DFT results

With HSE, we obtain for Mg2ZnCd3SeSTe4 (Cm, #8) (remark: doubtful: it includes the strain energy of another functional's geometry) an energy of mixing from Mg3Cd3SeSTe4 and Zn3Cd3SeSTe4 in the Cm structure of -3.020 meV/atom.